1. Ca2Fe9O17Sr2 (No. 5): PBE+U formation energy from the elements -2.1 eV/atom
2. InGaScAlO6 (R3), +1.5% uniaxial strain along [0001]: PBE strain energy E_s 1.579 meV/atom, uniaxial tensile stress (negative in compression) 3.336 GPa
3. β-Ti: PBE density of electronic states g(E) within roughly 0.2 eV on either side of the Fermi level 2.453 states/eV per atom, average electron speed at the Fermi level 2.850 10⁵ m/s, maximum spin magnetic moment on a single atom 0.000 Bohr magnetons
4. PdSi (No. 221): LDA formation energy from the elements -0.3 eV/atom [experiment: PdSi (Pnma): formation enthalpy = -57.7 kJ/mol, or -0.299 eV/atom (298 K)]
5. CdZnS2 (P-6m2): PBEsol calculated E_g^dir 0.818 eV
6. CdPb6Se2Te5 (R3m): MACE-MPA-0 (machine-learned potential) formation energy from the elements -0.3 eV/atom
7. Se3W (No. 14): PBEsol formation energy from the elements -0.1 eV/atom
8. GeN4Sn2 (No. 11): r2SCAN (remark: doubtful) harmonic mean of the directional hole effective masses 5.123 m_e
9. Al2GaO6Sc (No. 146), +3.6% biaxial strain in the (10-10) plane: LDA harmonic mean of the directional hole effective masses 1.157 m_e, strain energy E_s 27.53 meV/atom, ⟨σ_∥⟩ (tension positive) 12.80 GPa
10. Au4Cl3N3 (No. 5): r2SCAN (remark: doubtful: it includes the strain energy of another functional's geometry) formation energy from the elements 0.7 eV/atom
11. N3NbTiZr (No. 44), -0.75% uniaxial strain along [100]: PET-OMAD-S (machine-learned potential) strain energy E_s 0.530 meV/atom, uniaxial tensile stress (negative in compression) -2.234 GPa
12. marcasite P2Ru, +1% uniaxial strain along [100]: MACE-MPA-0+D3(BJ) (machine-learned potential) frequency of the lowest Γ-point optical mode (negative values denote imaginary frequencies) 150.1 cm⁻¹
13. Mg3ZnO4 (R-3m): PBE E − E(R3m) -62.16 meV/atom
14. wurtzite AsIn (No. 186), -4.5% biaxial strain in the (0001) plane: r2SCAN+D4 strain energy E_s 49.79 meV/atom, ⟨σ_∥⟩ (tension positive) -6.605 GPa
15. La2MnAlO6 (P4/mmm): PET-OMat-S (machine-learned potential) average volume per atom 12 Å^3/atom
16. SnGeSeTe (Pm), at 1.5 GPa: rev-vdW-DF2 longest Ge–neighbour distance in the first coordination sphere 2.788 Å, volume change -4.618 %
17. GeSSe, two-dimensional crystal: r2SCAN (remark: doubtful) IP 6.4 eV
18. Ge3Si7 (R3m): Tersoff (force field) elastic modulus C44 47.81 GPa, ν_VRH 0.252, empirically estimated Vickers hardness 8.130 GPa, v_L (polycrystal) 7.001 km s⁻¹, polycrystalline shear wave velocity 4.031 km s⁻¹, elastic Debye temperature θ_D 484.8 K
19. Al2HfO6Sr (No. 155): PBEsol a-axis length 5.252 Å, lattice parameter c 12.73 Å, ρ 6.818 g/cc, average nearest-neighbor distance 1.953 Å
20. O6SnSr2Zr (No. 225): MACE-MPA-0 (machine-learned potential) formation energy from the elements -2.9 eV/atom
21. CSiSn8 (No. 44): PBE ρ 5.430 g/cc, average nearest-neighbor distance 2.644 Å, a-axis length 4.354 Å, b lattice parameter 4.364 Å, lattice parameter c 31.86 Å, average nearest-neighbor distance at the 4-coordinate Sn site 2.754 Å
22. cubic CTi2, -0.8% biaxial strain in the (110) plane: PBEsol ρ 4.635 g/cc, average nearest-neighbor distance 2.080 Å, distance from carbon to the closest atom in its first coordination shell 2.079 Å, longest C–neighbour distance in the first coordination sphere 2.087 Å, strain component in the direction normal to (110) 0.473 %
23. Hf3O8Ti (No. 121): SevenNet-l3i5 (machine-learned potential) average volume per atom 11 Å^3/atom
24. MoO12W3 (No. 123), -3% uniaxial strain along [100]: PET-MAD-S 1.6 (machine-learned potential) strain energy E_s 24.38 meV/atom, uniaxial tensile stress (negative in compression) -20.54 GPa